O-doped InAlP2 (P4̅m2), 3.12% O_P, 6.8×10²⁰ cm⁻³, ordered alloy, periodic dopants in charge state q = 0, undoped lattice parameters from r2SCAN, w/o SOC by DFT (r2SCAN) (remark: not checked against measurements) → calculated average energy of the lowest majority-spin dopant band in the gap above the VB edge 0.57 eV, calculated bottom of the lowest majority-spin impurity band in the gap, above the valence band edge 0.44 eV, calculated top of the lowest majority-spin impurity band in the gap above the valence band edge 0.62 eV, electron occupancy of the lowest spin-up (majority) impurity band in the gap 100 %, share on O of the lowest majority-spin impurity band in the gap 11 %, O-neighbor fraction of the lowest majority-spin IB in the gap 40 %